Calculated properties

Compound & System & Theory & Remark & Highest harmonic eigenfrequency of the guest with the glass immobilised [1/cm] & 2nd largest harmonic wavenumber of the guest species with the host immobilized [1/cm] & Rigid-host harmonic frequency ω of guest mode 3 (in descending order of frequency) [1/cm] & 4th highest harmonic normal-mode frequency of the gas species with the glass network fixed [1/cm] & 5th highest harmonic normal-mode frequency of the gas species with the glass network fixed [1/cm] & 6th highest harmonic normal-mode frequency of the gas species with the glass network fixed [1/cm] \\
\hline
organosilicate glass (SiCOH) in porous form (methyl:Si = 2:3, cell formula Si$_{27}$C$_{18}$O$_{45}$H$_{54}$) & one Cl2 molecule, most stable site in a single supercell, center 2.83 Å from the nearest unperturbed host atom, shortest guest–host distance d(Cl–O) = 2.86 Å, static & r2SCAN+rVV10 & the glass is a bond-switching model; for the intact gas, which may also react with the glass & 520 & 90 & 80 & 50 & 50 & 30 \\